{"formula": "Pm-3m ZrRu(100) on F-43m ZnTe(110)", "xc": "r²SCAN+rVV10", "remark": "this method failed a lab check: work of separation", "interface separation energy [J/m^2]": 2.14}